1. orthorhombic RhGeTe (Pbca): derived from AMSET without the carriers' screening of phonons (r2SCAN's bands fitted to HSE06's, with spin-orbit coupling), and from the phonons' Boltzmann equation (r2SCAN) maximum n-type thermoelectric figure of merit at 600 K (κL scaled from 300 K) 0.19
2. beta-iron tetraphosphide: phonons at Γ and the response to a field (r2SCAN) zero-frequency dielectric constant ε(0) given to AMSET 19.5, effective polar optical phonon energy 47 meV
3. Ca6Ta7N14 (P-1): r2SCAN meta-GGA E_form -1.42 eV/atom
4. cubic Bi2Ge2O7 (Fd-3m): HSE06 hybrid DFT average volume per atom 11.8 A^3/atom